Simulation summary

diamond cubic Si [Fd-3m], Zn on Si's site next to a vacancy of Si, charge -2, spin 1, about C3v symmetry, nucleus: Si with 3 Si at 2.33 to 2.36 Å and 1 Zn at 2.38 Å, 4.33 Å from the atom with the most spin, mean of 3 alike / DD-PBE0 on HSE06 geometries (remark: the isotropic part lacks core polarization) / A_iso(²⁹Si): -11.2 MHz / anisotropic HF interaction constant b for ²⁹Si (defined by A∥ = a + 2b): -2.29 MHz